Simulation summary

compound & symmetry & system & functional & result \\
\hline
antifluorite Li2Se & Fm-3m & +0.8% uniaxial strain along [001] & DFT (PBEsol) & m$_h$* (harmonic average over directions) 0.560 m_0; VRH shear modulus G 26.71 GPa; Hill-averaged Young's modulus 63.72 GPa; E(ε) − E(0) 0.202 meV/atom; longitudinal stress in uniaxial tension (+) or compression (−) 0.486 GPa \\
NbMoCN & P3m1, No. 156 & - & revPBE & DOS near E$_F$ (about ±0.2 eV) 0.316 states/eV per atom; mean Fermi velocity ⟨v$_F$⟩ 3.289 10⁵ m/s \\